Simulation summary

Compound, Space group, Case, Theory, Remark, Result
Fe3CuSb4Te4, Pm, -, SOGGA, not the ground state, V/N 26.9 Å^3/atom
KCuH2, C2/m, "(110)-oriented surface, 12.5 Å slab", PBEsol+D3(BJ), doubtful: it includes the strain energy of another functional's geometry, surface energy σ 0.69 J/m²
Nb9Ni2Pt16, C2/m, far configuration, r2SCAN+SOC, -, "near-Fermi-level density of states (DOS, window half-width ≈ 0.4 eV) 0.576 states/eV per atom"
Li3AcP2, P-3m1, -, HSE06, -, elastic tensor component C44 43.82 GPa; Voigt-Reuss-Hill Poisson ratio ν_VRH 0.196; polycrystalline longitudinal elastic wave velocity v_l 5.025 km/s; transverse wave speed c_T in a polycrystalline solid 3.090 km/s; Debye temperature from elastic constants 381.6 K
VWMoRu, F-43m, "neutral Va_W, pure-element reservoirs, 32-atom supercell", r2SCAN, -, ΔE_f 1.47 eV
YPt2Zn, P4/mmm, "neutral Pt-on-Y antisite, 32-atom cell", r2SCAN, -, "near-Fermi-level density of states (DOS, window half-width ≈ 0.4 eV) 0.285 states/eV per atom"
Pu2Rh2In, P4/mbm, -, PBEsol, -, magnetic moment per atom 1.96 Bohr magnetons per atom
BaScO3, Pm-3m, "In_Sc, on 1 of 8 sublattice sites", PET-OMAD-S (machine-learned potential), -, ΔE_sub 5.37 eV